Calculated properties

[hybrid DFT (HSE06)] hexagonal Sr2AgPdAu8 (space group P-6m2), m/n superlattice, m = 1, n = 1 (remark: doubtful: it includes the strain energy of another functional's geometry): formation enthalpy = -0.5 eV per atom
[mBEEF] orthorhombic RbO (space group Cmce): formation enthalpy = -1.2 eV per atom [experimental value: Rb2O2 (Immm): formation enthalpy -472 kJ/mol (298 K)]
[rVV10] Sn4SSe3 (space group Pm) (remark: doubtful: it includes the strain energy of another functional's geometry): formation enthalpy = -0.5 eV per atom
[SCAN] trigonal Hg5ZnS2Te4 (space group P3m1) (remark: doubtful: it includes the strain energy of another functional's geometry): formation enthalpy = -0.2 eV per atom
[DFT-PBEsol] orthorhombic ordered Mg0.25Cd0.25Hg0.5Se (space group Pmm2): formation enthalpy = -0.5 eV per atom
[DFT-PBEsol] tetragonal ScTiRuCo (space group P4mm): formation enthalpy = -0.5 eV per atom
[TM] trigonal NbMoCN (space group P-3m1), m/n superlattice, m = 2, n = 2: formation enthalpy = -0.5 eV per atom
[DFT (r2SCAN)] AlB2-type HfB2 (space group P6/mmm): formation enthalpy = -1.1 eV per atom [experimental value: formation enthalpy -335.98 kJ/mol (AlB2 type, 298 K)]